Simulation summary

[r2SCAN+rVV10] ZrAu3Te4 in P-43m: average QTAIM atomic volume of Au = 27.1 Å^3, average QTAIM atomic volume of Zr = 14.9 Å^3, average QTAIM atomic volume of Te = 34.6 Å^3
[r²SCAN] BiRuAs in P21/c: EFG tensor eigenvalue V_zz for Ru = 2.03 ×10²¹ V/m², electric field gradient asymmetry η at the ruthenium nucleus = 0.73, Ru quadrupolar coupling constant C_Q (absolute value) = 22.6 MHz, max. NQR freq. (Ru) = 6.24 MHz, EFG tensor eigenvalue V_zz for Bi = 59.3 ×10²¹ V/m², electric field gradient asymmetry η at the bismuth nucleus = 0.50
[r²SCAN] Pt4Th3 in R-3: first-neighbor distance r(Pt–Pt) = 2.89 Å, nearest-neighbour Th–Pt distance = 2.90 Å
[r²SCAN] Ba4SnBi in I41/amd: modulus of rigidity = 10.1 GPa, Young's modulus E = 26.4 GPa, transverse contraction ratio = 0.30, volumetric mass density = 4.91 g/cm³, K = 22.2 GPa, universal elastic anisotropy index = 0.91
[r²SCAN] Ga2CuAgSe4 in I-4: 11 component of the elastic stiffness tensor in Voigt notation = 84.9 GPa, 12 component of the elastic stiffness tensor in Voigt notation = 52.7 GPa, 13 component of the elastic stiffness tensor in Voigt notation = 53.7 GPa, 33 component of the elastic stiffness tensor in Voigt notation = 82.0 GPa, 44 component of the elastic stiffness tensor in Voigt notation = 31.9 GPa, 66 component of the elastic stiffness tensor in Voigt notation = 34.4 GPa
[r2SCAN+rVV10] CdC2O2N2H6I2 in P-1: E_f = -0.60 eV/atom
[r²SCAN] GaPdRuHf in I-4m2: unscreened Drude plasma frequency ħω_p = 4.80 eV, unscreened plasma energy (minimum over polarisation directions) = 1.77 eV, ħω of the lowest plasmon = 15.69 eV, solar absorptance α_s (opaque) = 45 %, daylight transmittance of a 10 nm film = 23 %, hyperbolic bandwidth = 0.26 eV
[r²SCAN] GaV3N in Pm-3m: N(E_F) = 0.71 per eV per atom
[r²SCAN] Cu2AuF6 in P-1: 11 component of the elastic stiffness tensor in Voigt notation = 67.2 GPa, 12 component of the elastic stiffness tensor in Voigt notation = 26.7 GPa, 13 component of the elastic stiffness tensor in Voigt notation = 36.9 GPa, 22 component of the elastic stiffness tensor in Voigt notation = 28.4 GPa, 23 component of the elastic stiffness tensor in Voigt notation = 25.0 GPa, 33 component of the elastic stiffness tensor in Voigt notation = 51.1 GPa
[r2SCAN+U] MnZnAs2O7 in P21/c: 11 component of the elastic stiffness tensor in Voigt notation = 209 GPa, 12 component of the elastic stiffness tensor in Voigt notation = 106 GPa, 13 component of the elastic stiffness tensor in Voigt notation = 91.6 GPa, 22 component of the elastic stiffness tensor in Voigt notation = 161 GPa, 23 component of the elastic stiffness tensor in Voigt notation = 85.0 GPa, 33 component of the elastic stiffness tensor in Voigt notation = 158 GPa
[r²SCAN] Ba4Ag2N in I4/mmm: EFG tensor eigenvalue V_zz for Ag = 3.34 ×10²¹ V/m², electric field gradient asymmetry η at the silver nucleus = 0.00, EFG tensor eigenvalue V_zz for N = 0.88 ×10²¹ V/m², electric field gradient asymmetry η at the nitrogen nucleus = 0.00, N quadrupolar coupling constant C_Q (absolute value) = 0.437 MHz, max. NQR freq. (N) = 0.328 MHz
[r²SCAN] Ag3Sc5 in P63/mcm: N(E_F) = 1.31 per eV per atom